DFT results

r²SCAN predicts that LaCu₂P₂ (space group P4/nmm, No. 129) has a calculated band gap of 0.0 eV.